the transition state in the aqueous cleavage of the Ge-H bond of GeH(SiH3)2-H (a cluster model of SiGe) by NH2O⁻ (3 further explicit waters, etchant at 1 mol/L, direct path with no adduct; at this point: Ge-O forms, Ge-H breaks and 2 H transfers) was studied in ωB97M-V/SMD//B3LYP-D4, where its Wiberg bond index of the Ge–H bond to the leaving group equals 0.15, its q_IAO(central Ge) equals 0.40 e, its leaving-hydrogen IAO charge equals -0.29 e and its forming-bond Ge–O Wiberg index equals 0.56.